penetration of atomic hydrogen into the silicon-terminated (111) surface of CoSi2, the most weakly bound atom of an adsorbed layer of 10.1 H atoms/nm² (5 per cell), with the others left on the surface, from its most stable site on the surface to that up to 2.58 Å deep / rev-vdW-DF2 (remark: not checked against measurements; the thin clean slab is slightly more stable with its upper planes slid; rough, as the saddle is mainly a motion of other atoms; the saddle leads to a state with another adatom moved) / ΔE_ZPE (transition state minus initial state) -0.04 eV / pre-exponential factor k0 of the rate coefficient at 300 °C 8.8e+12 s⁻¹